Simulation summary

## trigonal Ga$_2$PSCl in P3m1, #156
r2SCAN+D4 results
absolute VBM offset between spin channels: 0.00 eV

## tetragonal Ba$_2$HfSnO$_6$ in I4/mmm, #139
a calculation of effective masses (r2SCAN on HSE06's structure, without spin-orbit coupling) results
absolute VBM offset between spin channels: 0.00 eV

## zircon-type yttrium arsenate in I4$_1$/amd, #141
a calculation of effective masses (r2SCAN on HSE06's structure, without spin-orbit coupling) results
absolute VBM offset between spin channels: 0.00 eV

## orthorhombic Ca2Si in Pnma
a calculation of effective masses (r2SCAN on HSE06's structure, without spin-orbit coupling) results
absolute VBM offset between spin channels: 0.00 eV
average effective mass of the heavier carrier (r2SCAN): 0.57 mₑ

## MgB2C2 in Cmce
a calculation of effective masses (r2SCAN on HSE06's structure, without spin-orbit coupling) results
absolute VBM offset between spin channels: 0.00 eV
average effective mass of the heavier carrier (r2SCAN): 0.64 mₑ

## KYO2 in P63/mmc
a calculation of effective masses (r2SCAN on HSE06's structure, without spin-orbit coupling) results
absolute VBM offset between spin channels: 0.00 eV

## orthorhombic InSbS$_3$ in Pnma, #62
a calculation of effective masses (r2SCAN on HSE06+D3's structure, without spin-orbit coupling) results
absolute VBM offset between spin channels: 0.00 eV

## ZrSe3 in P21/m
a calculation of effective masses (r2SCAN on HSE06+D3's structure, without spin-orbit coupling) results
absolute VBM offset between spin channels: 0.00 eV